Computed values

Within LAK + defect scattering theory, off-center S on Au's site in Au (Fm-3m) is found to have a residual resistivity in the dilute limit of 9.54 μΩ cm per at.%. the post-reaction complex for the gas-phase ligand metathesis WF6 + AlCl3 → WClF5 + AlCl2F (S = 0) was studied in PW6B95-D3(BJ)//ωB97X-D3(BJ) (remark: not checked against measurements), where its enthalpy at 298 K relative to the separated reactants equals -54.4 kJ/mol. Within r2SCAN on r2SCAN+rVV10 geometries, a free-standing (112) film of 16 cation layers cut from tetragonal (P42/nmc) HfO2 (indexed on a 3.6 × 3.6 × 5.2 Å cell, bare, held to its symmetry) (remark: not checked against measurements) is found to have an energy of the crystal that it was cut from relative to the bulk monoclinic (P21/c) phase of 147.5 meV per cation. Within RPBE//rev-vdW-DF2, adsorbed NH2N on W(110) (remark: the same calculation in rev-vdW-DF2 missed its lab check) is found to have a formation energy (against NH3(g) and H2(g)) of 0.39 eV. Within PBEsol, GaAs (F-43m) (in biaxial tension in (110), equal strains in the plane, free along its normal) (remark: not checked against measurements) is found to have an ideal biaxial strength (first peak of the true stress) of 12.0 GPa and an engineering biaxial strain at the peak stress of 18 %. Within B2GP-PLYP-D3(BJ)//ωB97X-D3(BJ), the O⁻ + WI2⁺ ion-pair channel of gas-phase WOI2 under electron impact (remark: not checked against measurements) is found to have a thermochemical threshold energy at 0 K of 14.06 eV. Ta(N(CH3)2)(NH2) adsorbed on N-terminated ε-TaN(10-11) was studied in optB88-vdW//rev-vdW-DF2 (remark: the same calculation in rev-vdW-DF2 missed its lab check), where its formation energy (against Ta(s), CH4(g), NH3(g) and H2(g)) equals -0.90 eV. Within HSE06 on r2SCAN geometries, a Ga atom (bonded to 4 O at 1.81 to 1.90 Å) in non-crystalline Ga-Zn oxide of metal composition Ga:Zn = 1:5 (undefected host, quenched structure no. 2) (remark: such values missed their lab check; a learned potential made the glass) is found to have a quadrupole coupling C_Q of ⁷¹Ga of -17.7 MHz. A Zn atom (neighbours O at 1.91, 1.97, 2.02 and 2.15 Å; nearest metal Ga at 2.80 Å; 4.22 Å from the defect) at an O vacancy holding one H (charge 0; as H on metal; the missing O was bonded to 2 Ga and 1 Zn; nearest metals Ga at 1.9 Å, Zn at 2.5 Å, Ga at 2.9 Å, Ga at 3.0 Å and In at 3.6 Å) in a-InGaZnO4 was studied in HSE06 on r2SCAN geometries (remark: a learned potential made the glass; this form is never the stable one in HSE06), where its net s spin on the atom (in its PAW sphere) equals 0.006 electrons, its net p spin on the atom (in its PAW sphere) equals 0.016 electrons and its net d spin on the atom (in its PAW sphere) equals 0.019 electrons. Within RPBE//r2SCAN+rVV10, the removal of one surface atom as CH4(g) on diamond(100) slab with H surface coverage of 4.0 atoms per square nanometre, built from the bare (2×1) surface with symmetric dimers (1.01 nm² surface cell) (remark: not checked against measurements; an upper bound; its electronic state is in doubt; r2SCAN+rVV10's magnetism here may be an artefact) is found to have a removal energy (at the easiest site found, with any ligands taken from the surface) of 8.59 eV. atomic O overlayer on the Al-Ni co-terminated (110) face of NiAl (surface cell area 0.94 nm²) was studied in RPBE//rev-vdW-DF2 (remark: not checked against measurements; lies above a mixture of thinner and denser layers in rev-vdW-DF2), where its mean formation energy per adsorbate (6.4 per nm², against O2(g)) equals -2.99 eV. Within r2SCAN, an O atom (bonded to 1 Ga and 3 Zn; to 1 In, 1 Ga and 2 Zn without the defect; 3.82 Å from the defect) at interstitial H (charge +1; as a hydroxyl; nearest metals Ga at 2.5 Å, Zn at 2.7 Å, In at 2.8 Å, Ga at 3.4 Å and Ga at 3.4 Å) in amorphous indium gallium zinc oxide with an atomic ratio of In:Ga:Zn = 1:3:2 (remark: not checked against measurements; a learned potential made the glass; without the cell's charged background, about 0.2 eV higher per unit of positive charge; with the core hole its sign may differ) is found to have an initial-state O 1s binding-energy shift (relative to its element's mean in the defect-free film) of 0.13 eV and an initial-state O 1s binding-energy shift (relative to the same atom without the defect) of 0.34 eV. the reaction Ru(PhEt)* + O* → Ru* + cyclo[C(CH2CH3)(O)CHCHCHCHCH]* on Ru(0001) (PhEt: ethylbenzene) was studied in RPBE//rev-vdW-DF2 (remark: this method puts whole depositions too far uphill), where its reaction energy (each species adsorbed separately) equals 1.53 eV. The etch step (*O)2SiF2 + HCl(g) + H2O(g) → (*O)SiClF2 + *OH + H2O(g) (HCl breaking the Si-O back bond, with H2O as the proton's relay; once the site has reacted with 1 HF) on amorphous SiO2 (4.1 OH/nm²) (Si site with initial d(Si–F) = 1.57, 1.58 Å and d(Si–O) = 1.59, 1.61 Å, 1.45 nm² supercell) was studied in transition-state theory on ωB97M-V//r2SCAN+rVV10 with a CCSD(T) cluster correction (remark: r2SCAN+rVV10 missed its lab check on barriers; one patch of a glass that a learned potential made; one site of one small amorphous model; the products lie above the transition state; the surface is metastable, as it has a lower form), where its log10 of the rate constant of crossing the barrier in s⁻¹ (from the adsorbed state, 25 °C) equals -6.6, its log10 of the rate constant of crossing the barrier in s⁻¹ (from the adsorbed state, 250 °C) equals 1.1 and its log10 of the rate constant of crossing the barrier in s⁻¹ (from the adsorbed state, 600 °C) equals 5.1. the gas-phase reaction Mo(OEt)5 → Mo(OEt)4 + OEt was studied in a collision-limit estimate on r2SCAN-D4//PBE0-D3(BJ) (remark: not checked against measurements), where its log10 of an upper bound on the high-pressure rate constant in s⁻¹ (200 °C) equals -13.4, its log10 of an upper bound on the high-pressure rate constant in s⁻¹ (300 °C) equals -7.4 and its log10 of an upper bound on the high-pressure rate constant in s⁻¹ (400 °C) equals -3.2. Within r2SCAN, P21/c Hf0.5Zr0.5O2 with 6.25% of the cations replaced by La, charge-balanced by O vacancies at 1.56% site concentration (-2% biaxial strain relative to the polar phase's (001) plane, lowest-energy orientation for this phase, one Hf15Zr15La2O63 SQS cell) (remark: not checked against measurements) is found to have a mean static permittivity (at fixed strain) of 18.8, a static permittivity normal to the film (at fixed strain, with its long axis along the film's normal and its twofold axis in the film's plane) of 16.5, a mean optical permittivity of 4.72, a lowest principal static permittivity (at fixed strain) of 16.1, a middle principal static permittivity (at fixed strain) of 19.8 and a highest principal static permittivity (at fixed strain) of 20.5. A Mn substitutional on Al (Mn_Al) in corundum (Al2O3) (q = +1, S = 3/2, n_def = 1×10²⁰ cm⁻³, without phonon–carrier scattering, orientational average) was studied in HSE06 (partly with r2SCAN force constants) + T-matrix and Boltzmann transport (remark: the same calculation in r2SCAN missed its lab check on dopants that give free carriers; the defect's scattering is probably a little low; leaves out scattering by the defect's spin or reorientation), where its lattice thermal conductivity at 200 K equals 63.1 W/(m K), its lattice thermal conductivity at 400 K equals 24.2 W/(m K) and its lattice thermal conductivity at 600 K equals 15.7 W/(m K). hexagonal wurtzite GaN with a cation-site Be fraction of 2.08% and an anion-site O fraction of 2.08% (zero stress, one Ga47BeN47O special quasirandom structure (SQS), single-domain) was studied in HSE06 (remark: the same calculation in r2SCAN+rVV10 missed its lab check), where its piezoelectric constant d33 equals 2.6 pm/V, its piezoelectric constant d31 equals -1.3 pm/V, its piezoelectric constant d15 equals -2.7 pm/V and its piezoelectric constant d33,f of a clamped film (along c) equals 2.00 pm/V. Within r2SCAN, an As vacancy (V_As) in CuAu-type In0.5Ga0.5As (alternating In and Ga (001) planes (real alloy largely random), charge state +1) (remark: such values missed their lab check; one k-point can split like atoms by about 0.3 eV) is found to have an initial-state As 3d binding-energy shift from the perfect crystal (mean over 2 atoms 3.9 Å from the defect's centre) of 0.32 eV, an initial-state As 3d binding-energy shift from the perfect crystal (mean over 4 atoms 4.0 Å from the defect's centre) of 0.40 eV, an initial-state As 3d binding-energy shift from the perfect crystal (mean over 4 atoms 4.3 Å from the defect's centre, the lower in value of 2 sorts there) of 0.07 eV and an initial-state As 3d binding-energy shift from the perfect crystal (mean over 2 atoms 4.3 Å from the defect's centre, the higher in value of 2 sorts there) of 0.29 eV. the gas-phase dissociation BeCl → Be + Cl was studied in PBE0-D3(BJ)//ωB97X-D3(BJ) (remark: not checked against measurements), where its bond dissociation energy at 0 K equals 4.15 eV. Within rev-vdW-DF2, the surface reaction AlH(CH3)I(a) → AlHI(a) + CH3(a) over Al-terminated TiAl(110) (γ phase) (remark: this method missed its lab check) is found to have an activation barrier from the adsorbed reactant of 0.39 eV and an energy of the transition state relative to the gas-phase reactant of -1.51 eV. Within ωB97M-V/C-PCM//B3LYP-D4 with no outer waters, the aqueous equilibrium [LaCl(H2O)7]²⁺ + Cl⁻ ⇌ [LaCl2(H2O)7]⁺ (remark: the same calculation in ωB97M-V/SMD missed its lab check) is found to have a log10 of the binding constant at 25 °C of 7.5. the gas-phase reaction CuCp → Cu + Cp was studied in PBE0-D3(BJ) (remark: not checked against measurements), where its bond dissociation enthalpy at 298 K equals 211.5 kJ/mol and its reaction entropy at 298 K and 1 bar equals 149 J/(mol K). Within B3LYP-D4/C-PCM, the intermediate in the aqueous cleavage of the Si-O bond of Si(OSiH3)2(OH)-OSiH3 (a cluster model of SiO2) by water (helped by HF) (3 further explicit waters, etchant at 1 mol/L, associative path; at this point: adduct) is found to have a Si-O distance (bond to the leaving group) of 1.653 Å. Within PBEsol on r2SCAN+rVV10 geometries, a slab model of the orthorhombic Pca21 Hf0.5Zr0.5O2 (001) surface (free-standing, 12 cation layers) (spontaneous polarization along c, Hf and Zr on alternating atomic planes, 1 × 2 lateral cell, positive face gains and negative face loses 1 O²⁻ per 53 Å²) (remark: not checked against measurements; rough, as the bare film leaves this phase) is found to have an energy change from the bare film (per pair of charges put on the faces, negative if favorable) of 1.150 eV. Within ωB97M-V/C-PCM//B3LYP-D4, the reaction of H3O⁺(aq) with the SnO2 model cluster Sn(OH)3-OSn(OH)3 that hydrolyzes the Sn–O bond (hydrolysis reaction, 4 additional explicit waters, etchant concentration 1 mol/L) (remark: this method missed its lab check; the metal has fewer neighbors than in many solids, so may react far more easily than its film; the metal may hold too few waters; ωB97M-V's barriers on metals are below measured ones; forms with a further bridge, which can be much lower, were left out) is found to have a Gibbs energy barrier at 25 °C (largest rise from the reactants or any minimum reached first) of 37.4 kJ/mol and a log10 of the Eyring rate per bond in s⁻¹ (25 °C, 1 mol/L of etchant) of 6.2. Within LAK on r2SCAN geometries, an O atom (bonded to 2 In and 2 Zn; 2.89 Å from the defect) at interstitial H (charge -1; as a hydroxyl; nearest metals Zn at 2.5 Å, Zn at 2.5 Å, Zn at 2.7 Å, In at 2.9 Å and Zn at 3.1 Å) in non-crystalline In-Zn oxide of metal composition In:Zn = 1:2 (remark: such values missed their lab check; a learned potential made the glass; it may ionize in a larger cell; metals trap two of the electrons, and in HSE06 such forms are almost never as stable as charge +1; includes a lasting rearrangement of the glass) is found to have a quadrupole coupling C_Q of ¹⁷O of -0.55 MHz. Within PBE0-D3(BJ), the gas-phase reaction V(NtBu)(NH2)3 → V(NtBu)(NH2)2 + NH2 (remark: not checked against measurements) is found to have a bond dissociation enthalpy at 298 K of 298.8 kJ/mol and a reaction entropy at 298 K and 1 bar of 178 J/(mol K). the aqueous cleavage of the Si-Si bond of SiH(OH)2-SiH3 (a cluster model of silicon) by F⁻ (3 further explicit waters, etchant at 1 mol/L, associative path) was studied in LC-ωPBE-D3(BJ)/SMD//B3LYP-D4 (remark: this method missed its lab check; the change with temperature is unreliable), where its log10 of the Eyring rate per bond in s⁻¹ (80 °C, 1 mol/L of etchant) equals 1.3. Within r2SCAN ΔSCF on r2SCAN+rVV10 geometries, a C atom (in C6H6N; bonded to N and 2 C, and to Mo of the surface) of the adsorbed product of the step aniline → NHPh* + H* (aniline dissociates at a bond to H) on pristine Mo(110) (surface coverage 0.89 nm⁻²) (remark: its lab check passed, but had no case like this; the product may have lower forms) is found to have a core-level C 1s binding energy (from the Fermi level, calibrated to one measured line) of 285.22 eV. C2H6 adsorbed on Hf/N-terminated HfN(100) was studied in detailed balance with unit sticking on optB88-vdW//rev-vdW-DF2 (remark: the same calculation in rev-vdW-DF2 missed its lab check on binding energies; the program warned about an electronic state), where its log10 of the desorption rate constant in s⁻¹ (200 °C) equals 11.2, its log10 of the desorption rate constant in s⁻¹ (300 °C) equals 11.7 and its log10 of the desorption rate constant in s⁻¹ (400 °C) equals 12.0. Within ωB97M-V//r2SCAN+rVV10, the reaction YCl3(NH3)* + 3 H* (on O) → Y vacancy holding 3 H + YCl3(NH3)(g) at a top Y atom (originally bonded to 5 O) on clean bixbyite Y2O3(111) (1.94 nm² surface cell) (remark: not checked against measurements; a state may be metastable) is found to have a desorption energy of the etch product of 5.96 eV.